At the WC level, Ba₂HfRuO₆ (P4/mmm) (remark: not the ground state) shows a net moment of 0.13 μB/atom.
According to GGA-PBEsol, La₄Y₂O₉ (R3) (+0.5% biaxial strain in the (0001) plane) has a mean electron mass of 1.09 m_e.